Simulation summary

MACE-MPA-0 (machine-learned potential) run on rhombohedral Al5As3P2 (space group R3m) finished: formation energy from the elements = -0.53 eV per atom
DFT (LDA) run on rhombohedral B7N6P (space group R3m) (remark: doubtful: it includes the strain energy of another functional's geometry) finished: formation energy from the elements = -1.21 eV per atom
RPA@PBEsol run on cubic Ta2WCu (space group Fm-3m) (remark: doubtful: it includes the strain energy of another functional's geometry) finished: formation energy from the elements = 0.11 eV per atom
SCAN run on orthorhombic SrCaAg2 (space group Amm2) (remark: doubtful: it includes the strain energy of another functional's geometry) finished: formation energy from the elements = -0.34 eV per atom
DFT-r2SCAN run on trigonal EuMn2P2 (space group P-3m1) finished: formation energy from the elements = -0.85 eV per atom
DFT-r2SCAN run on monoclinic WV3Si3Ge (space group Pm) finished: formation energy from the elements = -0.17 eV per atom
PET-OMat-S+D3(BJ) (machine-learned potential) run on tetragonal AgAlSnTe4 (space group I-4) finished: formation energy from the elements = -0.21 eV per atom
mBEEF run on tetragonal MgAs2 (space group I4_122) finished: formation energy from the elements = -0.44 eV per atom
PET-OMAD-S (machine-learned potential) run on RuRhPt2 (space group P4/mmm) finished: formation energy from the elements = 0.04 eV per atom
DFT-HSE06 run on cubic Zr4BN3 (space group Pm-3m) finished: formation energy from the elements = -1.60 eV per atom
DFT-PBEsol run on trigonal Sc2YAl3N6 (space group P3m1) finished: formation energy from the elements = -1.52 eV per atom
RPA@r²SCAN run on La2TeH4 (space group R-3m) (remark: doubtful: it includes the strain energy of another functional's geometry) finished: formation energy from the elements = -0.96 eV per atom
DFT-HSE06 run on hexagonal Ta4AuC2P (space group P-6m2) finished: formation energy from the elements = -0.72 eV per atom
DFT-PBEsol run on Ba3Y4O9 (space group R3) finished: formation energy from the elements = -3.26 eV per atom
DFT-PBEsol run on cubic ZrZnCoAl (space group F-43m) finished: formation energy from the elements = -0.41 eV per atom
DFT-r2SCAN run on tetragonal BaZn3In (space group I4mm) finished: formation energy from the elements = -0.27 eV per atom
TM run on monoclinic CdGeAsSb (space group Cc) (remark: doubtful: it includes the strain energy of another functional's geometry) finished: formation energy from the elements = 0.05 eV per atom
DFT (LDA) run on tetragonal CdCN2 (space group I-4m2) finished: formation energy from the elements = 0.01 eV per atom
SevenNet-l3i5 (machine-learned potential) run on trigonal In3B3As2Sb4 (space group P3m1) finished: formation energy from the elements = 0.25 eV per atom
SevenNet-l3i5 (machine-learned potential) run on rhombohedral KMg2Cd2As3 (space group R-3m) finished: formation energy from the elements = -0.47 eV per atom
DFT-r2SCAN run on trigonal BaZnSbH (space group P3m1) finished: formation energy from the elements = -0.82 eV per atom
PET-MAD-S 1.6 (machine-learned potential) run on monoclinic Sr2Ag2HfSe5 (space group C2/m) finished: formation energy from the elements = -1.43 eV per atom
optPBE-vdW run on TiHfMoSi6 (space group P2) finished: formation energy from the elements = -0.38 eV per atom
rVV10 run on Ge3Te4 (space group R-3m) finished: formation energy from the elements = -0.05 eV per atom
DFT-r2SCAN run on In2Al2PSb3 (space group Pmm2) finished: formation energy from the elements = -0.29 eV per atom
PET-OMAD-S (machine-learned potential) run on TiRu2 (space group P-6m2) finished: formation energy from the elements = -0.10 eV per atom
r²SCAN+rVV10 run on orthorhombic BeZn3SeTe3 (space group Pmm2) finished: formation energy from the elements = -0.56 eV per atom
rVV10 run on rhombohedral GeAs2S2Te2 (space group R3m) finished: formation energy from the elements = -0.10 eV per atom
DFT-r2SCAN run on TiVGe2Si2 (space group C2) finished: formation energy from the elements = -0.33 eV per atom
r²SCAN+SOC run on rhombohedral Ti7TaC4 (space group R3m) finished: formation energy from the elements = -0.77 eV per atom
PET-OMAD-S (machine-learned potential) run on tetragonal Zn5SeTe4 (space group I-4) finished: formation energy from the elements = -0.45 eV per atom
DFT-r2SCAN run on rhombohedral In4As3Sb (space group R3m) finished: formation energy from the elements = -0.33 eV per atom